An O atom (bonded to 1 In and 3 Zn; 3.85 Å from the defect) at an O vacancy holding one H (charge -1; as H on metal; the missing O was bonded to 1 Ga and 2 Zn; nearest metals Zn at 1.8 Å, Zn at 2.5 Å, Ga at 2.7 Å, Zn at 3.4 Å and Ga at 3.8 Å) in reduced-density amorphous InGaZnO4 (ρ = 5.53 g cm⁻³) was studied in LAK on r2SCAN geometries (remark: such values missed their lab check; a learned potential made the glass; metals trap two of the electrons, and in HSE06 such forms are almost never as stable as charge +1), where its ¹⁷O NMR quadrupolar coupling parameter C_Q equals 2.24 MHz.